Calculated properties

With PET-MAD-S 1.6 (machine-learned potential), we obtain for Ti$_{2}$Rh$_{2}$Co$_{3}$Ni in Fmmm, orthorhombic a lowest zone-centre optic mode frequency (negative when imaginary) of 88.82 1/cm.